DFT results

IrAl (Pm-3m), vacancy-assisted chromium migration, occupying the Ir lattice site, associated with a missing Ir atom by r2SCAN → Bader charge of Cr (in the lowest state) 0.37 e, magnetic moment of Cr (in the lowest state) 2.91 μB, relaxation volume (in the lowest state) -4.5 Å³, shortest Cr-Al distance (in the lowest state) 2.62 Å, shortest Cr-Ir distance (in the lowest state) 2.94 Å
tantalum mononitride (P-62m), substitutional chromium impurity at the tantalum site, energetically preferred site among the inequivalent ones by r2SCAN → Bader charge of Cr 1.05 e, magnetic moment of Cr 2.11 μB, relaxation volume -2.7 Å³, shortest Cr-N distance 1.98 Å